Task: estimate the r2SCAN result for 3R-WS<sub>2</sub> (remark: doubtful: it includes the strain energy of another functional's geometry).
Answer: energy relative to the trigonal prismatic (2H) structure 1.90 meV/atom